formula	space group	system	theory	remark	result
L21 Co2FeAl	-	dilute Ir dopant	r2SCAN meta-GGA	it replaces Co	heat of solution ΔH_sol at the solubility limit 0.43 eV; volume change 5.9 Å³ per solute atom; magnetic moment m of the solute 0.2 μ_B
copper germanium telluride	Imm2, orthorhombic	dilute As dopant	r²SCAN+rVV10	it replaces Te	heat of solution ΔH_sol at the solubility limit 0.01 eV; volume change -15.1 Å³ per solute atom